HISS predicts that MnAu14Ge in Amm2, #38 has an average DOS within approximately ±0.4 eV of the Fermi level of 0.271 states/eV per atom, a spin polarisation near the Fermi level of -0.92 % and a largest on-site spin moment of 4.588 Bohr magnetons.